Simulation summary

crystal & symmetry & method & density of states within about 0.4 eV of the Fermi energy [states/eV per atom] \\
\hline
Rh2PdSb & I4/mmm & TM & 0.957 \\